Computed values

When wurtzite ZnO with Li on 8.33% of the cation sites and Ga on 8.33% of the cation sites (stress-free, one quasi-random Zn40Li4Ga4O48 cell, uniform polarization reversal through the layered hexagonal structure) is calculated with DFT-r2SCAN (remark: the same calculation in r2SCAN+rVV10 missed its lab check; real films switch at far lower fields), the intrinsic coercive field from the path's steepest slope (forward) is 15.4 MV/cm and the intrinsic coercive field from the path's steepest slope (backward) is 14.3 MV/cm.